Computed values

gas-phase dissociative electron attachment e⁻ + Si(nBu)Cl3 → Si(nBu)Cl2 + Cl⁻ / CCSD(T)//ωB97X-D3(BJ) (remark: not checked against measurements) / thermochemical threshold at 0 K: 1.29 eV
interstitial fluorine near the interface between amorphous HfO$_{2}$ and the underlying amorphous In$_{3}$GaZn$_{2}$O$_{8}$, distance to interface 2 = 0.6 Å, in a-HfO$_{2}$, CN(Hf) = 1 at q = +1, CN(Hf) = 2 at q = -1 / TASK (remark: one site in one model; includes a wider rearrangement of the stack; involves a charge at which the stack's own anions bond to each other; not converged with the cell's size; the same calculation in HSE06 missed its lab check) / E$_{t}$ − E$_{v}$ (+1/-1), a-In$_{3}$GaZn$_{2}$O$_{8}$: 0.28 eV
non-crystalline In–Ga–Zn oxide with [In]:[Ga]:[Zn] = 2:1:1, In atom (bonded to 5 O; to 6 O without the defect; 3.70 Å from the defect) at an O vacancy holding two H (charge +2; as one H on metal and a hydroxyl; the missing O was bonded to 1 In, 2 Ga and 1 Zn; nearest metals Ga at 1.7 Å, Zn at 2.0 Å, In at 2.2 Å, Ga at 2.9 Å and In at 3.8 Å) / LAK on r2SCAN geometries (remark: such values missed their lab check, which had only other elements; a learned potential made the glass) / QCC C_Q for In-115: 240 MHz
free-standing (001) slab of monoclinic (P21/c) Hf$_{0.5}$Zr$_{0.5}$O$_{2}$ with 6 cation layers, Hf and Zr in alternate planes, 2×1 cell, bare, doped with 2 N for O and 1 O vacancy per 53 Å² cell, dopants in the middle layers / one-shot HSE06 on r2SCAN+rVV10 orbitals and geometries (remark: not checked against measurements; the doped film is only metastable; the k-mesh can miss a band edge) / I$_{P}$ at the higher-vacuum-level face (pre-doping): 8.15 eV / ionisation energy at the face with the lower vacuum level before doping: 7.36 eV / χ, face with the higher vacuum level pre-doping: 3.97 eV / E$_{A}$ at the face with the lower vacuum level prior to doping: 3.18 eV / calculated band gap (counting any surface states): 4.2 eV
a-TiSi$_{2}$O$_{6}$, one He atom / r2SCAN on r2SCAN+rVV10 geometries (remark: not checked against measurements; a learned potential made the glass; in some cells counted from a lower form of the glass) / median percolation barrier for diffusion through 5 glass cells, each measured from its deepest site: 0.30 eV
amorphous Al$_{2}$O$_{3}$ with 7.2 OH groups/nm², C atom (in a molecule with no bond to the surface; bonded to 3 C and Pt) of intact adsorbed Pt(MeCp)Me3, adsorbed at an areal density of 0.90/nm² / HSE06 ΔSCF on r2SCAN+rVV10 geometries (remark: not checked against measurements; one small patch, and a learned potential made the glass; the surface is metastable, as it has a lower form) / core-level C 1s binding-energy shift (relative to C bonded to 3 C and Pt in gaseous Pt(MeCp)Me3): -0.75 eV
amorphous Ga-Zn oxide (Ga:Zn = 2:1), Ga atom (bonded to 4 O; 3.42 Å from the defect) at an O vacancy (charge +2; the missing O was bonded to 2 Ga and 1 Zn; nearest metals Ga at 2.3 Å, Zn at 2.3 Å, Ga at 2.4 Å, Ga at 3.1 Å and Ga at 3.4 Å) / r²SCAN (remark: such values missed their lab check; a learned potential made the glass) / gallium-71 quadrupolar coupling C_Q: 17.4 MHz / quadrupolar asymmetry: 0.26
interstitial H in amorphous In-Zn oxide (In:Zn = 2:1), 168-atom sample no. 6, Fermi level at the conduction band minimum, against ½H2 / HSE06 (remark: a learned potential made the glass; the activation energy is too high, to judge by measurements; corrected for the glass's own relaxation) / formation energy of the most stable site plus percolation barrier for migration, charge +1: -0.28 eV
ZrSi$_{2}$ in Cmcm, He bound to the Si vacancy, lowest-energy Si site, He coordinated by 4 Zr and 6 Si / RPBE on rescaled r2SCAN geometries (remark: not checked against measurements) / interstitial He–vacancy binding energy without zero-point correction (positive = attractive): 1.72 eV / zero-point-corrected vacancy binding energy E$_{bind}$ of interstitial He (ZPE from r2SCAN, positive when binding is favorable): 1.78 eV
IrCl(CO)$_{2}$ + CH$_{4}$ → IrH(CH$_{3}$)Cl(CO)$_{2}$ (gas phase, oxidative addition) / ωB97X-D3(BJ) / charge on the iridium centre in the product by Hirshfeld partitioning: 0.21 e
tetragonal (P42/nmc) HfO2 with Pr on 18.8% of the cation sites and compensating vacancies on 4.69% of the O sites, stress-free, one quasi-random Hf26Pr6O61 cell / HSE06 (remark: the same calculation in r2SCAN+rVV10 missed its lab check; the tetragonal cell is distorted, and is tetragonal only on average; nearer to cubic than to tetragonal) / average low-frequency dielectric constant at constant strain: 27.0 / smallest principal component of the clamped static dielectric tensor: 24.1 / intermediate principal static κ at fixed strain: 25.7 / maximum principal value of the clamped static dielectric tensor (constant strain): 31.2
reaction AlH(CH3)2* → AlH(CH3)* + CH3* on Al/Sc-terminated Al3Sc(111) precovered with 2.5 (MeCp) per nm², A = 2.03 nm² / RPBE//rev-vdW-DF2 (remark: this method puts whole depositions too far uphill; the surface itself rearranges; the layer rearranges into a higher form than its reference, and a lower one may exist; may include a further rebuilding of the surface) / Δ$_{r}$E for separately adsorbed species: -0.07 eV
MoP in P$\bar{6}$m2, vacancy-mediated migration of germanium, Mo-site species + V_Mo pair, chemical-potential range cut off by elemental precipitation or spontaneous vacancies, stability against other compounds not imposed / PBEsol on r2SCAN geometries (remark: the same calculation in r2SCAN missed its lab check; a structure wasn't relaxed in its final electronic state; an upper bound; diffusion in real samples may be far faster) / Q with thermal equilibrium vacancies (Mo-rich limit): 5.97 eV / Q with thermal equilibrium vacancies (P-rich limit): 4.44 eV
bare monoclinic HfO2(-111), one impact of a neutral 25 eV Kr atom, incident along the normal, on a line that passes 0.80 Å from O 1.2 Å below the top and 1.59 Å from Hf 1.2 Å below the top, slab at 0 K, depths below the host's highest atom, negative above it / r2SCAN molecular dynamics (remark: one trajectory, not a mean) / E$_{kin}$ of the slab at 1.3 fs: 0.00 eV / E$_{kin}$ of the slab at 9.8 fs: 0.00 eV / E$_{kin}$ of the slab at 18.4 fs: 0.00 eV / E$_{kin}$ of the slab at 27 fs: 0.05 eV / E$_{kin}$ of the slab at 35.7 fs: 0.96 eV / E$_{kin}$ of the slab at 47.2 fs: 5.91 eV
reactant complex of the gas-phase ligand exchange Ir(Me-amd)(CO)2 + Zn(C2H5)2 → Ir(C2H5)(CO)2 + Zn(Me-amd)(C2H5), singlet; Me-amd: N,N'-dimethylacetamidinate / r2SCAN-D4//ωB97X-D3(BJ) (remark: not checked against measurements) / 298 K enthalpy referenced to the isolated reactants: -47.1 kJ mol⁻¹
layer of adsorbed methylcyclopentadienyl on Rh(100), A = 1.16 nm² / RPBE//rev-vdW-DF2 (remark: not checked against measurements) / mean reaction energy per adsorbate for forming the adlayer from CH$_{4}$(g) and H$_{2}$(g), at 0.9 nm⁻²: 5.91 eV / mean reaction energy per adsorbate for forming the adlayer from CH$_{4}$(g) and H$_{2}$(g), at 1.7 nm⁻²: 6.01 eV / mean reaction energy per adsorbate for forming the adlayer from CH$_{4}$(g) and H$_{2}$(g), at 2.6 nm⁻²: 6.42 eV / mean reaction energy per adsorbate for forming the adlayer from CH$_{4}$(g) and H$_{2}$(g), at 3.4 nm⁻²: 6.93 eV
reaction H2* → 2 H* on Al-terminated Al3Ti(110) precovered with 21.4 H per nm², A = 1.4 nm² / rev-vdW-DF2 (remark: this method missed its lab check on clean surfaces' barriers; the barrier may be too high, as the path starts above the reactants' lowest state; the layer rearranges into a higher form than its reference, and a lower one may exist; DFT didn't follow the whole path; the clean surface's value is doubtful; it binds differently on the clean surface) / change in transition-state energy from the clean surface, with both energies relative to the gas: 1.04 eV
ring opening of adsorbed cyclo[C(CF$_{3}$)CHC(CF$_{3}$)OSiHO] to SiHOC(CF$_{3}$)(CHC(CF$_{3}$)(O))* on Ir(111) / harmonic transition-state theory on RPBE//rev-vdW-DF2 / log10(k$_{1}$/s⁻¹), forward step, T = 200 °C: 4.6 / log10(k$_{1}$/s⁻¹), forward step, T = 300 °C: 6.0 / log10(k$_{1}$/s⁻¹), forward step, T = 400 °C: 7.0 / log10 k$_{r}$ (s⁻¹) for the reverse reaction at 300 °C: 11.6
amorphous InGaZnO$_{4}$, O atom (neighbours Ga at 1.94 Å (which has 5 O), Zn at 1.97 Å (4 O), In at 2.20 Å (5 O), In at 2.33 Å (4 O); 2.62 Å from the defect) at an O vacancy with one H 2.5 Å away (charge 0; as H on metal; the missing O was bonded to 2 In and 2 Zn; the metals nearest to the vacant site are In at 2.3 Å, Zn at 2.4 Å, Zn at 2.4 Å, In at 2.8 Å and Zn at 2.9 Å) / HSE06 on r2SCAN geometries (remark: not checked against measurements; a learned potential made the glass; it may ionize in a larger cell; this form is never the stable one in HSE06) / ¹⁷O isotropic hyperfine coupling constant: -107 MHz / ¹⁷O hyperfine principal value (smallest in magnitude): -99.0 MHz / ¹⁷O hyperfine principal value (intermediate in magnitude): -99.0 MHz / largest-magnitude principal component of the oxygen-17 hyperfine interaction: -124 MHz
bare (010) face of beta-Ga$_{2}$O$_{3}$, surface Ga atom (bonded to 3 O, and to Cl of the adsorbate; 0.2 Å below the adsorbate-free surface's top heavy atom; one of 2 alike) beside reacted AlCl3 (split into AlCl2 (on Ga and O) and Cl (on Ga)), adsorbed at an areal density of 0.73/nm² / r2SCAN on r2SCAN+rVV10 geometries (remark: the surface is metastable, as it has a lower form; other products may be lower) / Bader atomic charge q(Ga) in the electronic ground state: 1.82 e / Bader charge on Ga in the core-hole state, including the charge of the hole: 2.19 e / CLS_max − CLS_min for Ga 2p3/2 over like atoms (initial state): 0.12 eV
reaction Ru(CH2CHCH2)2(cod)* → Ru(CH2CHCH2)(CH2CHCH)(cod)* + H* on Ru(0001) precovered with 10.1 H per nm², 1.59 nm² cell, cod: 1,5-cyclooctadiene / harmonic transition-state theory on RPBE//rev-vdW-DF2 (remark: the search may have missed a lower arrangement of the layer; the barrier may be too low, as DFT didn't follow the whole path; any barrier to entering the layer is left out; may be too fast, as any rise to the separated fragments isn't counted) / decadic logarithm of the reactive sticking coefficient at 300 °C in the absence of blocking by the layer: -14.7
palladium diffusion along the CSL heterointerface of Cu(111) and β-phase Si$_{3}$N$_{4}$(0001), 9:1 coincidence cell, rotation angle 0°, Si$_{3}$N$_{4}$ strained by -0.3% and -0.3% / RPBE (remark: the same calculation in r2SCAN missed its lab check; an idealized interface) / E(substitutional Pd) − E(most stable Pd state there): 0.00 eV / energy of the Pd_Cu–V_Cu pair relative to the most stable Pd state there: 0.59 eV / excess energy of interstitial or interstitialcy Pd over the most favorable Pd state there: 0.25 eV
the aqueous cleavage of the In-P bond of InCl2(H2O)-PH2 (a cluster model of InP) by OH⁻, 3 further explicit waters, etchant at 1 mol/L, hydrolysis / r2SCAN-D4/SMD//B3LYP-D4 (remark: this method missed its lab check; in ωB97M-V/SMD it lies below a neighboring minimum, so is no barrier from that side; includes the metal's uptake of water; the metal may hold too few waters) / G$_{rel}$(TS2) at 25 °C (In–P bond rupture, isolated reactants = 0): -12.7 kJ mol⁻¹
cleavage of the Ge–O bond by aqueous HF$_{2}$⁻ in the GeH(SiH$_{3}$)$_{2}$-OH cluster model of SiGe, 3 extra explicit H2O, [etchant] = 1 M, associative pathway / LC-ωPBE-D3(BJ)/SMD//B3LYP-D4 (remark: this method missed its lab check) / Gibbs free energy barrier at 25 °C (largest rise from the reactants or any preceding minimum): 45.2 kJ mol⁻¹ / log10 of the reaction rate per bond in 1/s from the Eyring equation at 25 °C with 1 M etchant: 4.9
non-crystalline In–Ga–Zn oxide with [In]:[Ga]:[Zn] = 3:1:2, O atom (neighbours Ga at 1.98 Å (which has 4 O), Zn at 2.11 Å (4 O), In at 2.12 Å (5 O), Ga at 2.22 Å (5 O); 2.39 Å from the defect) at an O vacancy (charge 0; the missing O was bonded to 3 In and 1 Ga; nearest metals In at 1.5 Å, Ga at 1.8 Å, In at 2.3 Å, In at 2.4 Å and Zn at 3.0 Å), convolved with a 1 eV broadening function, energies calibrated on the observed peak of ZnO / r2SCAN with a full core hole (remark: not checked against measurements; a learned potential made the glass; it may ionize in a larger cell) / O K-edge σ$_{abs}$ at peak 1 of 3: 0.83 Mb / σ$_{peak}$ (O K-edge, 2nd of 3 peaks): 0.79 Mb / O K-edge XANES intensity at the top of peak 3 of 3 (as a cross section): 0.49 Mb
t-HfO$_{2}$ (101) slab in vacuum (P42/nmc, 6 cation layers), indexed on a 3.6 × 3.6 × 5.2 Å cell, with 2 H2O taken up on each face, doped with 1 Si for Hf per 45 Å² cell, dopants in the second cation layer at the face with the lower vacuum level before doping / r2SCAN+rVV10 (remark: not checked against measurements) / energy to dissolve Si, consuming low cristobalite and producing monoclinic HfO$_{2}$: 0.418 eV per Si
Sc/P co-doped orthorhombic Pbcn HfO$_{2}$ with 6.25% Sc and 6.25% P on the cation sites, stress-free, Hf$_{28}$Sc$_{2}$P$_{2}$O$_{64}$ SQS supercell, one configuration / HSE06 on r2SCAN+rVV10 geometries (remark: not checked against measurements) / energy referenced to the polar Pca21 structure: 12.8 meV per formula unit
scission of the Ge–O linkage in Ge(GeH$_{3}$)(OH)$_{2}$–OGeH$_{3}$ (cluster representing the native oxide on Ge) by the HF$_{2}$⁻ anion in water, 3 extra explicit H2O, [etchant] = 1 M, associative pathway / ωB97M-V/SMD//B3LYP-D4 (remark: this method missed its lab check; the change with temperature is unreliable) / Gibbs free energy barrier at 80 °C (largest rise from the reactants or any preceding minimum): 52.4 kJ mol⁻¹ / log10 of the reaction rate per bond in 1/s from the Eyring equation at 80 °C with 1 M etchant: 5.1
WCl$_{5}$ on the fluorinated (111) surface of bixbyite In$_{2}$O$_{3}$ carrying 3.4 bridging F atoms per nm², intact molecule, surface coverage 0.56 nm^-2 / rev-vdW-DF2//r2SCAN+rVV10 (remark: not checked against measurements; partly dissociated, with a bond stretched by over 18%; the gap nearly closes, so it's sensitive to the cell and method; a bond of the surface opens) / adsorption energy, defined as E(adsorbate/surface) − E(surface) − E(free adsorbate): -2.76 eV
zinc-blende GaAs in F$\bar{4}$3m, S$_{As}$–Ga$_{As}$, charge 0, spin 1/2, about C1 symmetry, nucleus: Ga with 1 Ga at 2.37 Å and 3 As at 2.46 to 2.47 Å, 2.37 Å from the atom with the most spin / DD-PBE0 on HSE06 geometries (remark: sensitive to the k-mesh) / N↑ − N↓ in the atom's Voronoi cell: 0.003 electrons
aq. H$_{2}$O$_{2}$ oxidation of Ga(OH)$_{2}$(H$_{2}$O)-PH$_{2}$ (Ga-P bond, GaP cluster model), stepwise oxidation mechanism, 6 additional explicit waters, etchant concentration 1 mol/L / ωB97M-V/SMD//B3LYP-D4 (remark: this method missed its lab check; probably too high, as this functional overestimates saddles with a long O-O bond; includes the metal's uptake of water; the metal may hold too few waters) / Gibbs free energy of TS3 relative to separated reactants, P-O formation with Ga-P and O-O cleavage and H transfer, at 25 °C: 93.0 kJ mol⁻¹
first intermediate in the aqueous cleavage of the Si-N bond of Si(NHSiH3)2(NH2)-NHSiH3 (a cluster model of silicon nitride) by HF2⁻ with NH4⁺, 3 further explicit waters, etchant at 1 mol/L, its parts already together, associative path; at this point: adduct / B3LYP-D4/C-PCM / length of the Si–N bond to the leaving group: 1.737 Å / length of the new Si-F bond: 1.751 Å / new bond–leaving group bond angle: 90 degrees